DFT results

clean Si(001)-(2×1) under +1.5% biaxial strain, reaction Si2H6(g) → Si2H5* + H* (dissociative adsorption) at the two atoms of one dimer (bare Si and bare Si), 2.44 nm² cell by rev-vdW-DF2//r2SCAN+rVV10 (remark: not checked against measurements) -> E_ads of the unreacted molecule (negative = bound) -0.62 eV, ΔE_rxn from the separated reactants to the product -2.33 eV